Compound & Case & Method & Result \\
\hline
gaseous TiBr⁻ & triplet, anion of: titanium monobromide & ωB97X-D3(BJ) & d(Ti–Br) 2.535 Å \\
gas-phase silylation reaction TiBr4 + Si2Cl6 → Ti(SiCl3)Br3 + SiBrCl3 & - & ωB97X-D3(BJ) & internuclear separation of the reacting Ti–Br bond in the first reactant 2.30 Å; Ti-Br Mayer BO (reacting bond, reactant 1) 1.24; Hirshfeld charge of Ti in the first reactant 0.30 e; r_Si–Si (reacting bond, reactant 2) 2.31 Å; Mayer bond order of the reacting Si–Si bond in the second reactant 0.90; net atomic charge of the reacting Si in reactant 2 by Hirshfeld partitioning 0.24 e \\
ligand-exchange pathway from TiBr4 + AlI3 to TiBr3I + AlBrI2 in the gas phase & - & ωB97X-D3(BJ) & internuclear separation of the reacting Ti–Br bond in the first reactant 2.30 Å; Ti-Br Mayer BO (reacting bond, reactant 1) 1.24; Hirshfeld charge of Ti in the first reactant 0.30 e; second reactant's reacting Al–I bond length 2.43 Å; Mayer's bond order for the reacting aluminum-iodine bond in the second-listed reactant 1.29; Hirshfeld partial charge on the Al atom of the second reactant 0.35 e \\
pre-abstraction complex for TiBr4 + SiH3 → TiBr3 + SiH3Br (gas phase) & multiplicity = 2 & ωB97X-D3(BJ) & Ti-Br internuclear distance for the bond broken in going from reactants to products 2.30 Å; Mayer bond index of the Ti-Br bond that the reaction cleaves 1.21; r(Si–Br) for the bond made in the reaction 3.61 Å; MBO of the Si–Br bond that forms in the reaction 0.03 \\